DFT results

* Au, under biaxial strain of +1% in the (001) plane: PBEsol phonon-limited in-plane resistivity ρ_ab at 300 K 2.415 uOhm cm, phonon-limited electrical resistivity ρ_c at 300 K 2.379 uOhm cm, λ 0.165, electronic MFP λ_e (T = 300 K) 36.20 nm [measured: unstrained Au (Fm-3m): resistivity = 2.35 μΩ cm (bulk), electron–phonon coupling constant = 0.13 (femtosecond pump-probe reflectivity)]
* ordered Al0.5In0.5Sb [P-4m2, #115]: PBEsol transverse wave speed c_T in a polycrystalline solid 2.214 km s⁻¹, Debye temperature (elastic) 231.8 K